DFT results

RPBE gives the S_Al substitution at the CSL Σ3 (112)[1-10] symmetric tilt boundary in Al3Sc with the L1_2 structure (one solute atom per 1.64 nm²) (remark: not checked against measurements) a segregation energy from a substitutional site in bulk Al3Sc (negative if bound) (most stable site) of -1.26 eV.

DFT (r2SCAN) gives a Zn atom (bonded to 4 O; 2.85 Å from the defect) at an O vacancy holding one H (charge +1; as H on metal; the missing O was bonded to 1 Ga and 2 Zn; nearest metals Ga at 1.9 Å, Zn at 2.0 Å, Zn at 2.8 Å, Zn at 3.0 Å and Zn at 3.3 Å) in a-In–Ga–Zn–O with cation ratio In:Ga:Zn = 2:1:1 (remark: not checked against measurements; a learned potential made the glass; without the cell's charged background, about 0.2 eV higher per unit of positive charge; with the core hole its sign may differ) an initial-state Zn 1s binding-energy shift (relative to its element's mean in the defect-free film) of -0.08 eV and an initial-state Zn 1s binding-energy shift (relative to the same atom without the defect) of -0.09 eV.

scalar-relativistic r2SCAN gives a free pair of neutral bromine and technetium atoms (lowest electronic state found, positive if the Tc end is positive) a dipole moment (2.2 Å apart) of 3.13 D.

PBEsol on r2SCAN geometries predicts that vacancy-mediated nickel diffusion in titanium monocarbide (space group Fm-3m, cubic) (on C's site, paired with a vacancy of C) (remark: not checked against measurements) has a solute-vacancy binding energy (positive if they attract) of 0.15 eV.

ωB97M-V//r2SCAN+rVV10 predicts that the reaction O-H* + MoO2Cl2 → O-MoO2Cl* + HCl (first ligand exchange) on hydroxylated bixbyite Y2O3(111) with 3.1 bridging OH/nm² (1.94 nm² cell) (remark: r2SCAN+rVV10 missed its lab check on barriers; a higher saddle may lie on the way; a lower path may exist) has an activation barrier (from the adsorbed state) of 2.03 eV, a transition-state energy (relative to the separated reactants) of -0.87 eV and a reverse barrier (from the adsorbed products) of 0.53 eV.

HSE06 at r2SCAN's lattice predicts that a defect pair of silicon-site magnesium and silicon-site magnesium (MgSi–MgSi) in β-silicon nitride (charge -2, C1 symmetry, local vibrational mode: the 2nd highest of 2 found about its light atoms, mostly of atoms other than the defect's Mg) (remark: the defect has a further local mode, which wasn't calculated; further local modes may be missing) has a harmonic wavenumber of 1201 cm-1.

transition-state theory on optB88-vdW//r2SCAN+rVV10 (no better than guessing on published processes) gives the initial uptake of (1,3-cyclohexadiene)(p-cymene)ruthenium after the inhibitor acetylacetone (enol) (100 Pa; a layer with a one-molecule gap in each cell wherever it stays) on bare Ru(0001) versus methylated amorphous SiO2 (SiOCH model) with 2.8 Si-CH3 per nm² and 1.4 OH per nm² (precursor at 10 Pa) (remark: r2SCAN+rVV10 missed its lab check on sticking probabilities; first steps on ideal surfaces, not a film's selectivity; one patch of a glass that a learned potential made; the limits are for a further step that takes 1 s or no time; the slab may have a lower form; this approach missed its lab check on selectivity; uptake on Ru(0001) is rough; uptake on SiOCH may be too low) a lower limit of log10 of the uptake rate on Ru(0001) over that on SiOCH (150 °C) of 1.1, a lower limit of log10 of the uptake rate on Ru(0001) over that on SiOCH (250 °C) of 0.9, a lower limit of log10 of the uptake rate on Ru(0001) over that on SiOCH (350 °C) of 0.9, a upper limit of log10 of the uptake rate on Ru(0001) over that on SiOCH (150 °C) of 6.7, a upper limit of log10 of the uptake rate on Ru(0001) over that on SiOCH (250 °C) of 8.0 and a upper limit of log10 of the uptake rate on Ru(0001) over that on SiOCH (350 °C) of 8.9.

r2SCAN+rVV10//rev-vdW-DF2 predicts that adsorbed Al(CH3CH(CH2)CH3)(CH3O) on the Al-terminated (110) facet of Al3Ta (remark: the same calculation in rev-vdW-DF2 missed its lab check) has a formation energy (against Al(s), CH4(g), H2O(g) and H2(g)) of 1.62 eV.

transition-state theory on r2SCAN+rVV10 gives the reaction [C2H6N]* + Ru(EtCp)(dmpd) → dmpd* + [C2H6N]Ru(EtCp)* (Ru(EtCp)(dmpd) = (2,4-dimethylpentadienyl)(ethylcyclopentadienyl)ruthenium) at a full inhibitor layer of bis(dimethylamino)dimethylsilane (bound by SiMe2(NMe2)2 → SiC4H12N* + C2H6N*; 1.1 per nm²), less one molecule per cell, on clean (100) surface of TiN (1.78 nm² cell, gas at 10 Pa) (remark: not checked against measurements; a structure isn't fully relaxed; from a constrained structure, not a true saddle; its electronic state is in doubt; with estimated vibrations) a log10 of the prefactor of the reaction from the adsorbed state in s⁻¹ (250 °C) of 13.6 and a log10 of the rate constant of the reaction from the adsorbed state in s⁻¹ (250 °C) of -23.7.

rev-vdW-DF2 on r2SCAN+rVV10 geometries predicts that the reaction Si-O + H2O → Si-OH + H-O of one molecule with one Si-O bond in amorphous HfSiO4 (at one 1.61 Å bond picked as typical, with the attacked Si bonded to 4 O, and the leaving O to 1 Si and 2 Hf at angles of 96° and 159° to the bond) (remark: not checked against measurements; a learned potential made the glass; other bonds change too; the search is unsure in glasses with a metal) has an energy of the molecule beside the bond before it reacts (relative to the free gas and the empty glass) of 0.19 eV.

DFT (r2SCAN) gives an O atom (bonded to 3 In at 2.08 to 2.10 Å) in amorphous In-Ga oxide (In:Ga = 2:1) (defect-free, quenched sample 1) (remark: such values missed their lab check; a learned potential made the glass) a quadrupole coupling C_Q of ¹⁷O of 5.03 MHz and a field-gradient asymmetry η of 0.23.

rev-vdW-DF2//r2SCAN+rVV10 gives the etch step *RuF3 + *F → RuF4(g) (the Ru is an adatom, and takes F from the terrace) on Ru(0001) bearing 1.0 terrace F per nm² (1.01 nm² cell) (remark: not checked against measurements; a structure isn't fully relaxed; the open-shell product is less sure) a desorption energy of the gaseous product of 3.93 eV and a desorption energy of the gaseous product (from its lowest adsorbed form found) of 3.95 eV.

DFT (r2SCAN) predicts that hydrogen interstitial defect in a-In-Zn-O, In/Zn = 5/1 (charge +1, as a hydroxyl whose O is bonded to In at 2.30 Å, In at 2.30 Å, In at 2.33 Å, with the next O 1.68 Å from H) (remark: a learned potential made the glass; this method's wavenumbers just missed their lab check) has a harmonic O-H stretch wavenumber of 3116 cm-1, a O-H bond length of 0.996 Å and a Bader charge of H of 0.62 e.

hybrid DFT (HSE06) predicts that wurtzite AlN with Mg on 4.17% of the cation sites and Hf on 4.17% of the cation sites (stress-free, one quasi-random Al44Mg2Hf2N48 cell) (remark: not checked against measurements) has a lattice constant a of 3.138 Å and a lattice constant c of 4.986 Å.

DFT (r2SCAN) predicts that an O atom (bonded to 1 Ga and 3 Zn; 3.75 Å from the defect) at interstitial H (charge -1; as H on metal; nearest metals Zn at 1.7 Å, Zn at 1.8 Å, Zn at 1.9 Å, Ga at 3.1 Å and Ga at 3.5 Å) in amorphous Ga-Zn-O with Ga:Zn = 2:1 (remark: not checked against measurements; a learned potential made the glass; usually not the lowest form at this charge; includes a lasting rearrangement of the glass; without the cell's charged background, about 0.2 eV higher per unit of positive charge; with the core hole its sign may differ) has an initial-state O 1s binding-energy shift (relative to its element's mean in the defect-free film) of -0.58 eV and an initial-state O 1s binding-energy shift (relative to the same atom without the defect) of 0.04 eV.

scalar-relativistic r2SCAN predicts that a free pair of neutral krypton and lead atoms (lowest electronic state found) has a highest occupied orbital energy (2.4 Å apart) of -3.76 eV, a highest occupied orbital energy (2.6 Å apart) of -3.84 eV, a highest occupied orbital energy (2.8 Å apart) of -3.93 eV, a highest occupied orbital energy (3 Å apart) of -3.99 eV and a highest occupied orbital energy (3.25 Å apart) of -4.06 eV.

PBEsol (partly with r2SCAN force constants) + T-matrix and Boltzmann transport predicts that oxygen-site hydrogen (HO) in rutile stannic oxide (space group P42/mnm, tetragonal) (charge +1, no free-carrier scattering, 1e20 defects/cm³, averaged over directions) (remark: the same calculation in r2SCAN missed its lab check on dopants that give free carriers; the defect's scattering is probably a little low; rough, as a distortion around the defect is nearly unstable) has a lattice thermal conductivity at 300 K (free paths limited by boundaries to 20 nm) of 9.40 W/(m K), a lattice thermal conductivity at 300 K (free paths limited by boundaries to 100 nm) of 15.5 W/(m K) and a lattice thermal conductivity at 300 K (free paths limited by boundaries to 1000 nm) of 21.5 W/(m K).

r2SCAN+rVV10 predicts that the reaction Mg* + 2 F* + 2 Sn(acac)2(g) → Mg vacancy + Mg(acac)2(g) + 2 SnF(acac)(g) at a top Mg atom (originally bonded to 5 F) on (110) MgF2 (1.58 nm² cell) (remark: this method missed its lab check on which materials etch) has an overall reaction energy per atom removed of 4.16 eV.

DFT-PBEsol predicts that a single Al adatom on Al(111) with 25% of the surface-layer atoms replaced by Ta (remark: the same calculation in r2SCAN+rVV10 missed its lab check on metal adatoms; the added element's arrangement is assumed) has an adsorption energy from the free atom (negative if bound) of -2.882 eV.

rev-vdW-DF2 predicts that the surface reaction SiHCl3* → SiHCl2* + Cl* on the Si-terminated MnP-type RhSi(011) surface (axes b < a < c) (remark: this method missed its lab check; the path may rise further; only an estimate, as no saddle converged) has an activation barrier from the adsorbed reactant of 0.16 eV and an energy of the transition state relative to the gas-phase reactant of -0.34 eV.

r2SCAN+rVV10 gives a regular Al-O bond near the interface of Al2O3 on GaN(0001) (1.6 Å into the amorphous Al2O3 from interface 1, the Ga face, (0001), of GaN against Al2O3, total charge 0, reaction: among the atoms of Al-O + H2, a step that breaks Ga-O, O-Al and H-H and forms Ga-H and O-H) (remark: one path at one site in one model; not checked against measurements) a reaction energy (final less initial state) of 0.51 eV.

r2SCAN ΔSCF gives a defect pair of nitrogen on a lattice site and interstitial oxygen (N_Ge–O_i) in germanium (at the measured lattice, charge +1, atom: Ge with 1 O at 1.76 Å, 1 N at 2.04 Å and 2 Ge at 2.51 Å, 1.8 Å from the defect) (remark: such values missed their lab check; one k-point can split like atoms by about 0.3 eV; less sure, as charge may have moved towards the hole) a final-state (screening) part of the Ge 2p shift (relative to the perfect crystal) of 0.37 eV.

transition-state theory on rev-vdW-DF2//r2SCAN+rVV10 (no better than guessing on published processes) gives the initial uptake of bis(ethylcyclopentadienyl)ruthenium with no inhibitor on bare Ru(0001) versus 4H-SiC(0001), with one OH on each top Si atom (precursor at 10 Pa) (remark: this method missed its lab check on sticking probabilities; first steps on ideal surfaces, not a film's selectivity; this approach missed its lab check on selectivity; uptake on Ru(0001) may be too high; uptake on hydroxylated SiC may be too high) a log10 of the uptake rate on Ru(0001) over that on hydroxylated SiC (150 °C) of 32.0, a log10 of the uptake rate on Ru(0001) over that on hydroxylated SiC (250 °C) of 27.0 and a log10 of the uptake rate on Ru(0001) over that on hydroxylated SiC (350 °C) of 23.7.

HSE06 on r2SCAN geometries gives an O atom (bonded to 1 In, 1 Ga and 2 Zn; 2.96 Å from the defect) at an O vacancy holding one H (charge -1; as H on metal; the missing O was bonded to 1 Ga and 3 Zn; nearest metals Zn at 2.0 Å, Ga at 2.2 Å, Zn at 2.5 Å, Zn at 2.5 Å and Zn at 2.7 Å) in amorphous InGaZnO4 of low density (5.53 g/cm³) (remark: such values missed their lab check; a learned potential made the glass; it may ionize in a larger cell; metals trap two of the electrons, and in HSE06 such forms are almost never as stable as charge +1) a quadrupole coupling C_Q of ¹⁷O of 2.57 MHz.

ωB97X-D3(BJ) gives gaseous CF2I2⁻ (doublet, anion of: difluorodiiodomethane) a zero-point energy of 0.246 eV, a lowest harmonic wavenumber of 55 cm-1 and a highest harmonic wavenumber of 1076 cm-1.

optB88-vdW//rev-vdW-DF2 predicts that HI* → H* + I* on O-precovered Mo(110) (10.7 O/nm²) (1.12 nm² cell) (remark: not checked against measurements; the layer rearranges into a lower form than its reference; the layer has a lower arrangement that the search missed) has a reaction energy (each species adsorbed separately) of -1.69 eV.

r2SCAN+rVV10 predicts that a cell of 8 TiO2 units in the α-PbO2 structure with 2 Ti exchanged for In and 2 O for F (lowest arrangement found, stress-free) (remark: this method missed its lab check; these methods wrongly put other TiO2 phases below rutile; the α-PbO2-type cell's phonons weren't tested) has an energy relative to the rutile phase of -38.0 meV per formula unit.

DFT (r2SCAN) predicts that oxygen interstitial (O_i) in a-In-Ga-Zn-O with In:Ga:Zn = 4:1:1 (at a site where it rests at charge 0 as a peroxide ion, with O bonded to Zn at 2.01 Å, In at 2.21 Å, In at 2.65 Å, and O bonded to In at 2.20 Å, In at 2.26 Å) (remark: a learned potential made the glass; not checked against measurements, and a related check on crystals missed; a single hole may be bound too weakly; one site in one model; includes a lasting rearrangement of the glass) has a transition level below conduction band (0/-1) of -0.11 eV, a transition level below conduction band (-1/-2) of 0.44 eV, a transition level above valence band (0/-1) of 1.39 eV and a transition level above valence band (-1/-2) of 0.84 eV.

B2GP-PLYP-D3(BJ)//ωB97X-D3(BJ) predicts that the gas-phase dissociation MeCHO → CH3CO + H (parent molecule: acetaldehyde) (remark: not checked against measurements) has a bond dissociation energy at 0 K of 3.67 eV.

transition-state theory on ωB97M-V//PBE0-D3(BJ) predicts that the gas-phase reaction MoI3 + SiH4 → MoHI2 + SiH3I (remark: not checked against measurements; the saddle lies below the separated products; oxidative addition wasn't searched) has a log10 of the rate per molecule in s⁻¹ under 100 Pa of the co-reactant (200 °C) of -2.5, a log10 of the rate per molecule in s⁻¹ under 100 Pa of the co-reactant (300 °C) of -1.6 and a log10 of the rate per molecule in s⁻¹ under 100 Pa of the co-reactant (400 °C) of -0.9.

rev-vdW-DF2 gives tin cluster (n = 2) on a monolayer WSe2 support (lowest form found, unreacted with the surface) (remark: the same calculation in r2SCAN+rVV10 missed its lab check; the program warned about an electronic state) a binding energy per atom against free atoms (positive if bound) of 1.88 eV.

r2SCAN+rVV10 gives the reaction [C5H9O2]* + MoCl5 → Cl* + [C5H9O2]MoCl4 at a full inhibitor layer of pivalic acid (bound by tBuCOOH + OH* → C5H9O2* + H2O; 2.8 per nm²) on amorphous SiO2 with 4.1 OH per nm² (1.45 nm² cell) (remark: not checked against measurements; an unconfirmed saddle; one patch of a glass that a learned potential made; the slab has a lower form) a transition-state energy (relative to the separated reactants) of 0.12 eV and an activation barrier (from the adsorbed state) of 1.05 eV.